Calculated properties

At the HSE level, substitutional Sn on the In site (SnIn) in InPO$_{4}$ [I4$_{1}$/amd] (1 out of 6) (remark: doubtful: it includes the strain energy of another functional's geometry) shows a ΔE$_{sub}$ of 2.09 eV.

According to HSE, substitutional P on the Se site (PSe) (next to 1 Pb and 5 Sn) in PbSn$_{3}$Se$_{4}$ [Cmmm] (1 out of 16) (remark: doubtful: it includes the strain energy of another functional's geometry) has a ΔE$_{sub}$ of 1.34 eV.

At the HSE level, Pd substituting for Ru (site 1 of 2) in Ru3Rh2CoAl6 [C2/m] (1 in 6) shows a ΔE$_{sub}$ of -0.65 eV.

At the SevenNet-0+D3(BJ) (machine-learned potential) level, substitutional Se on the N site (SeN) (next to 1 Al and 3 Ga) in Ga$_{3}$AlN$_{2}$P$_{2}$ [P3m1] (1 out of 8) shows a ΔE$_{sub}$ of -0.10 eV.

According to r2SCAN+rVV10, substitutional As on the S site (AsS) (site 2 of 3) in Y$_{3}$CuSiS$_{7}$ [P6$_{3}$] (1 out of 14) (remark: doubtful: it includes the strain energy of another functional's geometry) has a ΔE$_{sub}$ of 3.01 eV.

According to DFT-LDA, substitutional Mg on the Ga site (MgGa) in ScZnGaO$_{4}$ [Imma] (1 out of 4) (remark: doubtful: it includes the strain energy of another functional's geometry) has a ΔE$_{sub}$ of 0.22 eV.

At the HSE level, substitutional Bi on the In site (BiIn) in MAX-phase Zr$_{2}$InN (1 out of 8) shows a ΔE$_{sub}$ of 0.56 eV.

According to PET-OMAD-S (machine-learned potential), substitutional Zn on the In site (ZnIn) in Ti$_{4}$InSnC$_{2}$ [P$\bar{6}$m2] (1 out of 4) has a ΔE$_{sub}$ of 0.54 eV.

At the vdW-DF2 level, substitutional Sn on the Ge site (SnGe) in Ba$_{4}$Zn$_{3}$Ge [Pmm2] (1 out of 4) (remark: doubtful: it includes the strain energy of another functional's geometry) shows a ΔE$_{sub}$ of -0.16 eV.

According to SCAN+rVV10, substitutional Ga on the In site (GaIn) (11-fold site) in Ni$_{4}$Ag$_{3}$In$_{3}$ [P$\bar{3}$m1] (1 out of 9) (remark: doubtful: it includes the strain energy of another functional's geometry) has a ΔE$_{sub}$ of 0.00 eV.

At the r²SCAN level, substitutional Al on the In site (AlIn) (next to 2 Ir) in BaIrIn$_{4}$ [Pmma] (1 out of 16) shows a ΔE$_{sub}$ of -0.55 eV.

According to BEEF-vdW, substitutional Ni on the Co site (NiCo) in Heusler NbCo$_{2}$Al [Fm$\bar{3}$m] (1 out of 16) has a ΔE$_{sub}$ of 0.23 eV.

At the PET-MAD-S 1.6 (machine-learned potential) level, substitutional In on the Ga site (InGa) (12-fold site) in Y$_{4}$PtGa$_{12}$ [Im$\bar{3}$m] (1 out of 24) shows a ΔE$_{sub}$ of 0.41 eV.

At the r²SCAN level, substitutional Cd on the Zn site (CdZn) in Zn$_{2}$Al$_{7}$ [P$\bar{3}$1m] (1 out of 6) shows a ΔE$_{sub}$ of 0.50 eV.

At the MACE-MPA-0 (machine-learned potential) level, substitutional Ge on the C site (GeC) (site 5 of 6) in HfTa$_{2}$Nb$_{3}$C$_{6}$ [P3m1] (1 out of 24) shows a ΔE$_{sub}$ of 3.02 eV.

According to r²SCAN, Al substituting for Bi in La2BiO2 [I4/mmm] (1 in 5) has a ΔE$_{sub}$ of 2.29 eV.